## C5F2BrI2N [P2_1/c]
rVV10 results
mean distance from the F site to its first shell of neighbours: 1.350 Å

## C3F3BrN2S3 [P2_1/m]
r2SCAN+D3(BJ) results
mean distance from the F site to its first shell of neighbours: 1.333 Å

## C12F8N4S2 [C2/m]
r2SCAN+D3(BJ) results
mean distance from the F site to its first shell of neighbours: 1.314 Å

## Ba4SiF4 [C2/m]
DFT-PBEsol results
mean distance from the F site to its first shell of neighbours: 2.796 Å

## CrRbF3 [C2/m]
hybrid DFT (HSE06) results
mean distance from the F site to its first shell of neighbours: 2.072 Å

## C20F18 [C2]
HSE06+D3 results
mean distance from the F site to its first shell of neighbours: 1.338 Å